[r²SCAN] Cu2CdIn2Se5 [C2221], (011) surface: specific surface energy = 0.40 J m-2
[r2SCAN+rVV10] Ag2In2Te3S (20-1) [C2]: specific surface energy = 0.44 J m-2
[r²SCAN] SrCu3Si2 (10-11) [P6/mmm]: specific surface energy = 0.84 J m-2
[r²SCAN] Fe4Co3 (10-14) [R-3m]: specific surface energy = 2.77 J m-2
[r2SCAN+rVV10] Pm4HgS2 (131) [Cmcm]: specific surface energy = 1.10 J m-2
[r²SCAN] Ba6PtAg (20-21) [P-31c]: specific surface energy = 0.38 J m-2
[r²SCAN] BaSrTi2O6 [P4/mmm], (100) surface: specific surface energy = 1.18 J m-2
[r2SCAN+rVV10] Ca2VN3 (010) [C2/c]: specific surface energy = 1.09 J m-2
[GGA-PBEsol] Ba4Nb2O9 (10-10) [P-62m]: specific surface energy = 0.85 J m-2
[r²SCAN] K2SnBi (101) [P21/m]: specific surface energy = 0.27 J m-2
[r²SCAN] Tb2SnSe4 (001) [P2/m]: specific surface energy = 0.11 J m-2
[r²SCAN] Mo2MnB2 (201) [P4/mbm]: specific surface energy = 3.01 J m-2